DFT results

MnSe2O7 in C2/c
functional: r²SCAN+U+rVV10
bulk elastic modulus: 27 GPa